Calculated properties

Crystal	Case	Method	Interatomic O-Y distance in the activated complex (bond made by the reaction) [Å]	Interatomic H-O distance in the activated complex (bond made by the reaction) [Å]	H-O separation at the saddle point (bond broken in the reaction) [Å]	Lower-bound estimate of the imaginary harmonic frequency at the transition state [cm^-1]
adsorbate-free Y2O3(111) (bixbyite)	ligand transfer O* + Hacac → O-H* + acac*, which hands acac to a top Y atom (originally bonded to 5 O), 1.94 nm^2 surface supercell	r2SCAN+rVV10	2.61	1.68	1.04	245